First-principles data

Ba2Ag2ZnO2Se2 (Cmce) by HSE06 with spin–orbit coupling -> undoped conductivity over relaxation time (900 K) 3.1e-05 ×10¹⁸ per Ω m s
ordered K0.5Na0.5O2 (No. 13) by DFT (r2SCAN) -> electron mass (along c) 9.0 m_e, electron mass (along b) 13 m_e
MgCu2-type Ru2Th by DFT (r2SCAN) -> Curie Weiss temperature 73 K
AgCoF6Rh (No. 149) by r²SCAN+U -> rms displacement along one axis at 0 K (Ag) 0.045 Å, rms displacement along one axis at 0 K (Co) 0.046 Å, rms displacement along one axis at 0 K (Rh) 0.037 Å, rms displacement along one axis at 0 K (F) 0.066 Å
Ni8Ru (No. 139) by r²SCAN with spin–orbit coupling -> magnetic anisotropy constant 0.34 MJ/m³, magnetic anisotropy energy 0.023 meV per magnetic atom, magnetic anisotropy field 0.93 T, magnetic hardness parameter 0.71, bound on the energy product 171 kJ/m³
ordered Hf0.5Ti0.5O2 (No. 88), interstitial O (O_i) by r²SCAN with HSE06 band edges -> unpaired electrons (charge +2) 0.00, unpaired electrons (charge +1) 1, unpaired electrons (charge 0) 0.00, unpaired electrons (charge -2) 0.00
BaBi2O5 (No. 63), holes by r²SCAN with spin–orbit coupling (remark: The undoped crystal's own electrons and holes change the coefficient by 10 μV/K or more up to 10²⁰ per cm³ at 300 K, up to 10²¹ at 600 K and up to 10²¹ at 900 K, and the second set's often at heavier doping and lower temperature too. Those values, of which some even have their sign reversed, hang on the overlap, and on giving electrons and holes the same relaxation time. r2SCAN can close a real gap. HSE06 gives these bands no gap) -> Seebeck coefficient at 300 K (doping 1e+18 per cm³) -9 μV/K
rhombohedral LAO (No. 167), Mg-Mg pair (MgAl–MgAl) by hybrid DFT (HSE06) (remark: the host may rearrange around Mg_Al–Mg_Al(0); a level of Mg_Al–Mg_Al may be missing) -> metastable transition level above valence band (0/-1) 0.78 eV, metastable transition level below conduction band (0/-1) 4.69 eV